DFT results

SiO$_{2}$(101) (α-cristobalite) with 4.9 F nm⁻², ligand transfer F* + SiCl(CH3)3 → Cl* + SiF(CH3)3, which hands Cl to a top Si atom (originally bonded to 3 O and 1 F), 1.63 nm² cell / r²SCAN+rVV10 (remark: this method missed its lab check on barriers) / intrinsic activation energy (relative to the adsorbed reactant) 1.93 eV / E$_{TS}$ − E$_{separated}$ reactants 1.49 eV / reverse barrier from the adsorbed products 1.69 eV / largest cumulative energy rise from any state to a later one on the reaction and desorption pathway 1.93 eV